Calculated properties

Q: What does r2SCAN give for Ga2AlAsTe3 in Cm (remark: doubtful)?
A: The directionally averaged hole effective mass (harmonic mean) is 0.347 m₀.

Task: estimate the r2SCAN result for SrAl2Te4 in P4/nbm.
Answer: directionally averaged hole effective mass (harmonic mean) 0.573 m₀

Q: What does mBEEF give for scheelite lutetium niobate in I41/a?
A: The directionally averaged hole effective mass (harmonic mean) is 2.150 m₀.

Task: estimate the r2SCAN result for Tl2PdClBr3 in Amm2.
Answer: directionally averaged hole effective mass (harmonic mean) 0.551 m₀

Q: What does PBEsol give for InAl2P2N in Imm2 (remark: doubtful)?
A: The directionally averaged hole effective mass (harmonic mean) is 0.501 m₀.

Q: What does PBEsol give for In3GaAlP5 in Cm?
A: The directionally averaged hole effective mass (harmonic mean) is 0.198 m₀, the Hill-averaged shear modulus G_H is 37.89 GPa, the polycrystalline Young's modulus (Hill) is 97.04 GPa, the ω_max(Γ) of the simulation cell is 419.2 cm-1, the ΔH_mix relative to Ga4AlP5 (Imm2) and In4AlP5 (Imm2) is 6.626 meV per atom and the ν (Hill average) is 0.281.

Task: estimate the AM05 result for Zn5CdTe6 in P31m.
Answer: directionally averaged hole effective mass (harmonic mean) 0.230 m₀ and ΔH_mix relative to ZnTe (P63mc) and CdTe (P63mc) 1.828 meV per atom

Q: What does r2SCAN give for In2GaAlSe4 in C2?
A: The directionally averaged hole effective mass (harmonic mean) is 0.515 m₀.

Q: What does LDA give for Ga2BNP2 in Cm (remark: doubtful: the gap is so narrow that the bands may be inverted)?
A: The directionally averaged hole effective mass (harmonic mean) is 0.279 m₀.

Q: What does r²SCAN+rVV10 give for GePtO4 in I41md?
A: The directionally averaged hole effective mass (harmonic mean) is 1.816 m₀.

Q: What does r2SCAN give for B2NP in I-42d?
A: The directionally averaged hole effective mass (harmonic mean) is 0.823 m₀.

Task: estimate the HSE06 result for AgCdHgGaTe4 in I-4.
Answer: directionally averaged hole effective mass (harmonic mean) 0.196 m₀ and ΔH_mix relative to AgCd2GaTe4 (I-42m) and AgHg2GaTe4 (I-42m) 0.861 meV per atom

Task: estimate the revTPSS result for Ag2CdZrTe4 in I-42m.
Answer: directionally averaged hole effective mass (harmonic mean) 0.783 m₀

Q: What does vdW-DF give for Ba3SrTa2Se9 in P-3m1 (remark: doubtful: the gap is so narrow that the bands may be inverted)?
A: The directionally averaged hole effective mass (harmonic mean) is 0.685 m₀.

Q: What does r²SCAN+D3(BJ) give for K3CuO2 in Ibam (remark: doubtful)?
A: The directionally averaged hole effective mass (harmonic mean) is 7.417 m₀.

Q: What does GAM give for Al5P2Sb3 in R3m?
A: The directionally averaged hole effective mass (harmonic mean) is 0.223 m₀.

Q: What does PBEsol give for Ca2HfSnO6 in C2/m (remark: doubtful)?
A: The directionally averaged hole effective mass (harmonic mean) is 2.377 m₀.

Task: estimate the HSE06 result for Cu2CdGeTeSSe2 in Cm.
Answer: directionally averaged hole effective mass (harmonic mean) 0.258 m₀ and ΔH_mix relative to Cu2CdGeS2Se2 (Fmm2) and Cu2CdGeTe2Se2 (Fmm2) 1.595 meV per atom

Task: estimate the PBEsol result for NaLiSeO4 in I-4 (remark: doubtful).
Answer: directionally averaged hole effective mass (harmonic mean) 8.254 m₀

Task: estimate the LDA result for GaSc2Al2N5 in C2 (remark: doubtful).
Answer: directionally averaged hole effective mass (harmonic mean) 2.833 m₀

Q: What does r²SCAN+rVV10+SOC give for PbZn3Se4 in P-43m?
A: The directionally averaged hole effective mass (harmonic mean) is 0.549 m₀.

Task: estimate the mTASK result for Cs2KYNb2O8 in P3m1 (remark: doubtful).
Answer: directionally averaged hole effective mass (harmonic mean) 3.999 m₀

Task: estimate the N12 result for Lu2Si2Se7 in C2/m.
Answer: directionally averaged hole effective mass (harmonic mean) 0.499 m₀

Q: What does PBEsol+D4 give for Ca3SeC3 in Cmmm?
A: The directionally averaged hole effective mass (harmonic mean) is 0.857 m₀, the Hill-averaged shear modulus G_H is 25.52 GPa, the polycrystalline Young's modulus (Hill) is 67.18 GPa, the ν (Hill average) is 0.316 and the v_L (polycrystal) is 5.873 km/s.